Relaxed structures from a DFT study of these cases:
- bulk tetragonal (P4mm) BaTiO3; stress-free
- bulk fcc Pt; stress-free
- a shorted capacitor of tetragonal (P4mm) BaTiO3 (001) between Pt(001) electrodes; 17 cation planes thick, ending in BaO, fcc Pt strained to fit the film, abrupt single-domain model

They can include metastable forms, forms that only their symmetry keeps from distorting, and reference structures, such as a clean host or a free molecule. Many lattices were held, and may come from another functional. Learned potentials proposed many of the starting structures, and made any amorphous part.

A periodic stack of film and electrode (8 Ba, 25 O, 10 Pt, 1 Sr and 8 Ti atoms), relaxed in r2SCAN+rVV10 with its third lattice vector free:
52
Lattice="3.9652 0 0 0 3.9652 0 0 0 45.5332" pbc="T T T"
Ba 0 0 0.057
O 1.983 0 1.922
O 0 1.983 1.922
Ti 1.983 1.983 2.024
O 1.983 1.983 3.869
Ba 0 0 4.009
O 1.983 0 5.964
O 0 1.983 5.964
Ti 1.983 1.983 6.101
O 1.983 1.983 7.94
Ba 0 0 8.065
O 1.983 0 10.028
O 0 1.983 10.028
Ti 1.983 1.983 10.167
O 1.983 1.983 12.006
Ba 0 0 12.128
O 1.983 0 14.088
O 0 1.983 14.088
Ti 1.983 1.983 14.226
O 1.983 1.983 16.065
Ba 0 0 16.188
O 1.983 0 18.148
O 0 1.983 18.148
Ti 1.983 1.983 18.286
O 1.983 1.983 20.126
Ba 0 0 20.249
O 1.983 0 22.212
O 0 1.983 22.212
Ti 1.983 1.983 22.35
O 1.983 1.983 24.189
Ba 0 0 24.311
O 1.983 0 26.275
O 0 1.983 26.275
Ti 1.983 1.983 26.412
O 1.983 1.983 28.246
Ba 0 0 28.372
O 1.983 0 30.384
O 0 1.983 30.384
Ti 1.983 1.983 30.519
Sr 0 0 32.243
O 1.983 1.983 32.304
Pt 1.983 1.983 35.089
Pt 0 0 35.21
Pt 1.983 0 37.072
Pt 0 1.983 37.072
Pt 0 0 39.022
Pt 1.983 1.983 38.993
Pt 1.983 0 40.946
Pt 0 1.983 40.946
Pt 0 0 42.709
Pt 1.983 1.983 43.17
O 1.983 1.983 45.281

A periodic stack of film and electrode (8 Ba, 25 O, 10 Pt, 1 Sr and 8 Ti atoms), relaxed in r2SCAN+rVV10 with its third lattice vector free:
52
Lattice="3.9652 0 0 0 3.9652 0 0 0 45.8323" pbc="T T T"
Sr 0 0 0.289
O 1.983 0 1.92
O 0 1.983 1.92
Ti 1.983 1.983 2.028
O 1.983 1.983 3.882
Ba 0 0 4.053
O 1.983 0 5.985
O 0 1.983 5.985
Ti 1.983 1.983 6.13
O 1.983 1.983 7.96
Ba 0 0 8.103
O 1.983 0 10.051
O 0 1.983 10.051
Ti 1.983 1.983 10.202
O 1.983 1.983 12.029
Ba 0 0 12.17
O 1.983 0 14.122
O 0 1.983 14.122
Ti 1.983 1.983 14.274
O 1.983 1.983 16.102
Ba 0 0 16.241
O 1.983 0 18.191
O 0 1.983 18.191
Ti 1.983 1.983 18.342
O 1.983 1.983 20.171
Ba 0 0 20.31
O 1.983 0 22.264
O 0 1.983 22.264
Ti 1.983 1.983 22.416
O 1.983 1.983 24.244
Ba 0 0 24.383
O 1.983 0 26.337
O 0 1.983 26.337
Ti 1.983 1.983 26.486
O 1.983 1.983 28.312
Ba 0 0 28.461
O 1.983 0 30.444
O 0 1.983 30.444
Ti 1.983 1.983 30.587
O 1.983 1.983 32.382
Ba 0 0 32.551
Pt 0 0 35.718
Pt 1.983 1.983 35.684
Pt 1.983 0 37.614
Pt 0 1.983 37.614
Pt 1.983 1.983 39.532
Pt 0 0 39.569
Pt 1.983 0 41.488
Pt 0 1.983 41.488
Pt 0 0 43.256
Pt 1.983 1.983 43.681
O 1.983 1.983 45.739
